First-principles data

orthorhombic BaSe₂ (space group Cmce, #64) by HSE06+D3 → calculated minimum direct energy gap 2.44 eV, D_calc 5.01 g/cm3, E_hull (compound itself excluded from the hull) 102 meV atom⁻¹; vs experiment: BaSe2 (ThC2 type, C2/c): density 4.94 g/cm³ (X-ray diffraction)
monoclinic Lu₃O₄F (space group C2/c, #15) by HSE06 → calculated minimum direct energy gap 3.90 eV
rhombohedral MgSi₄C₄ (space group R3̄m, #166) by r2SCAN → calculated minimum direct energy gap 3.70 eV
monoclinic VF₄ (space group P2₁/c, #14) by r²SCAN+U+rVV10 → calculated minimum direct energy gap 2.15 eV
orthorhombic BeGaAlO₄ (space group Pnma, #62) by HSE06 → calculated minimum direct energy gap 6.51 eV, calculated fundamental gap including spin–orbit effects 6.51 eV
triclinic W₃O₆(BO₃)₂ (space group P1, #1) by r²SCAN+U → calculated minimum direct energy gap 2.49 eV
CsHgScSe3 (space group P21/m) by HSEsol → calculated minimum direct energy gap 1.95 eV, calculated fundamental gap including spin–orbit effects 1.84 eV, D_calc 5.75 g/cm3, E_hull (compound itself excluded from the hull) 40 meV atom⁻¹
LaBeB3O7 (space group Pc) by HSE06 → calculated minimum direct energy gap 7.52 eV